Computed values

Cs₂RbNbBr₈ [P2/m, monoclinic] was studied in r2SCAN+rVV10 shifted to the HSE06 gap, where its calculated onset above band gap equals 0.14 eV, its onset of direct absorption at 10 per μm equals 1.81 eV, its direct absorption at 589 nm equals 3.4 per μm and its efficiency of an ideal solar cell 0.5 μm thick by direct absorption equals 24.8 %.
Within r2SCAN+rVV10 shifted to the HSE06 gap, MnGa₂Se₄ (manganese selenogallate) [P4̄2m, tetragonal] is found to have a calculated onset above band gap of 0.17 eV, an onset of direct absorption at 10 per μm of 3.32 eV, a direct absorption at 589 nm of 1.3 per μm and an efficiency of an ideal solar cell 0.5 μm thick by direct absorption of 19.5 %.
FeGa₂SnO₆ [P1, triclinic] was studied in r2SCAN+U shifted to the HSE06 gap, where its calculated onset above band gap equals 2.10 eV, its onset of direct absorption at 10 per μm equals 4.50 eV, its direct absorption at 589 nm equals 0.17 per μm and its efficiency of an ideal solar cell 0.5 μm thick by direct absorption equals 5.1 %.
Rb₃SrCu₂Cl₉ [P3̄m1, trigonal] was studied in r2SCAN+rVV10 shifted to the HSE06 gap, where its calculated onset above band gap equals 0.00 eV, its onset of direct absorption at 10 per μm equals 1.43 eV and its efficiency of an ideal solar cell 0.5 μm thick by direct absorption equals 33.4 %.
HfZr₂S₆ [C2/m, monoclinic] was studied in r2SCAN+rVV10 shifted to the HSE06 gap, where its calculated onset above band gap equals 0.65 eV, its onset of direct absorption at 10 per μm equals 2.60 eV, its direct absorption at 589 nm equals 0.089 per μm and its efficiency of an ideal solar cell 0.5 μm thick by direct absorption equals 11.9 %.
Within r2SCAN+rVV10 shifted to the HSE06 gap, Cs₃La₃ZrSe₈ [R3̄m, rhombohedral] is found to have a calculated onset above band gap of 0.31 eV, an onset of direct absorption at 10 per μm of 2.98 eV, a direct absorption at 589 nm of 0.00 per μm and an efficiency of an ideal solar cell 0.5 μm thick by direct absorption of 8.7 %.
Within r2SCAN shifted to the HSE06 gap, LiSrAs [Pnma, orthorhombic] is found to have a calculated onset above band gap of 0.46 eV, an onset of direct absorption at 10 per μm of 2.73 eV, a direct absorption at 589 nm of 0.48 per μm and an efficiency of an ideal solar cell 0.5 μm thick by direct absorption of 16.3 %.
Within r2SCAN shifted to the HSE06 gap, Pu₂Br₂F₃ [C2/m, monoclinic] is found to have a calculated onset above band gap of 0.06 eV, an onset of direct absorption at 10 per μm of 1.85 eV and an efficiency of an ideal solar cell 0.5 μm thick by direct absorption of 22.8 %.
Sr₃N₂ (tristrontium dinitride) [C2/m, monoclinic] was studied in r2SCAN shifted to the HSE06 gap, where its calculated onset above band gap equals 0.71 eV, its onset of direct absorption at 10 per μm equals 2.61 eV, its direct absorption at 589 nm equals 0.11 per μm and its efficiency of an ideal solar cell 0.5 μm thick by direct absorption equals 11.5 %.
Within r2SCAN+rVV10 shifted to the HSE06 gap, CsRbKSb [P-3m1] is found to have a calculated onset above band gap of 0.31 eV, an onset of direct absorption at 10 per μm of 1.79 eV, a direct absorption at 589 nm of 35 per μm and an efficiency of an ideal solar cell 0.5 μm thick by direct absorption of 21.6 %.
Within r2SCAN shifted to the HSE06 gap, Ag₃BO₃ (silver(I) orthoborate) [R3̄c, rhombohedral] is found to have a calculated onset above band gap of 0.87 eV, an onset of direct absorption at 10 per μm of 3.95 eV, a direct absorption at 589 nm of 0.00 per μm and an efficiency of an ideal solar cell 0.5 μm thick by direct absorption of 4.8 %.
Fr4RhO4 [C2/m] was studied in r2SCAN+rVV10 shifted to the HSE06 gap, where its calculated onset above band gap equals 0.08 eV, its onset of direct absorption at 10 per μm equals 3.23 eV, its direct absorption at 589 nm equals 0.00 per μm and its efficiency of an ideal solar cell 0.5 μm thick by direct absorption equals 10.2 %.
Within r2SCAN+rVV10 shifted to the HSE06 gap, TlNpH₂Br₈ [P1̄, triclinic] is found to have a calculated onset above band gap of 0.06 eV, an onset of direct absorption at 10 per μm of 2.34 eV, a direct absorption at 589 nm of 9.8 per μm and an efficiency of an ideal solar cell 0.5 μm thick by direct absorption of 25.2 %.
Within r2SCAN+rVV10 shifted to the HSE06 gap, Y₇FeCl₁₂ [R3̄, rhombohedral] is found to have a calculated onset above band gap of 0.02 eV, an onset of direct absorption at 10 per μm of 0.83 eV, a direct absorption at 589 nm of 8.7 per μm and an efficiency of an ideal solar cell 0.5 μm thick by direct absorption of 15.9 %.
CrTi₃V₂(PO₄)₆ [R3, rhombohedral] was studied in r2SCAN+U shifted to the HSE06 gap, where its calculated onset above band gap equals 0.01 eV, its onset of direct absorption at 10 per μm equals 1.64 eV, its direct absorption at 589 nm equals 1.4 per μm and its efficiency of an ideal solar cell 0.5 μm thick by direct absorption equals 20.1 %.
K₂CuVS₄ [Fddd, orthorhombic] was studied in r2SCAN+rVV10 shifted to the HSE06 gap, where its calculated onset above band gap equals 0.25 eV, its onset of direct absorption at 10 per μm equals 2.73 eV, its direct absorption at 589 nm equals 0.00 per μm and its efficiency of an ideal solar cell 0.5 μm thick by direct absorption equals 10.4 %.